crystal & symmetry & method & result \\
\hline
Fe-Pt-Cu compound FePt$_7$Cu$_4$ & No. 12 & DFT-r2SCAN & mean Bader basin volume (Fe) 9.6 Å³; mean Bader basin volume (Pt) 16.7 Å³; mean Bader basin volume (Cu) 10.3 Å³ \\
Co-Ni-Pt compound CoNi$_5$Pt$_2$ & No. 12 & DFT-r2SCAN & mean Bader basin volume (Co) 10.0 Å³; mean Bader basin volume (Ni) 10.4 Å³; mean Bader basin volume (Pt) 16.6 Å³ \\
HoIrSi$_3$ (holmium iridium silicide) & No. 107 & DFT-r2SCAN & mean Bader basin volume (Ho) 15.7 Å³; mean Bader basin volume (Ir) 26.4 Å³; mean Bader basin volume (Si) 14.1 Å³ \\
Dy$_5$Ru$_{19}$P$_{12}$ (dysprosium ruthenium phosphide) & No. 189 & DFT-r2SCAN & mean Bader basin volume (Dy) 14.9 Å³; mean Bader basin volume (Ru) 15.4 Å³; mean Bader basin volume (P) 13.6 Å³ \\
Sc7Ga2Te2 & Imm2 & DFT-r2SCAN & mean Bader basin volume (Sc) 14.7 Å³; mean Bader basin volume (Ga) 35.6 Å³; mean Bader basin volume (Te) 38.3 Å³ \\
In2GeS4 & C2/m & DFT-r2SCAN & mean Bader basin volume (In) 15.5 Å³; mean Bader basin volume (Ge) 16.9 Å³; mean Bader basin volume (S) 27.1 Å³ \\
Mg6ZnVO8 & P4/mmm & r2SCAN+U & mean Bader basin volume (Mg) 4.5 Å³; mean Bader basin volume (Zn) 8.4 Å³; mean Bader basin volume (V) 9.2 Å³; mean Bader basin volume (O) 13.4 Å³ \\
Mn2InO5 & Cmcm & r2SCAN+U & mean Bader basin volume (Mn) 7.6 Å³; mean Bader basin volume (In) 12.2 Å³; mean Bader basin volume (O) 13.6 Å³ \\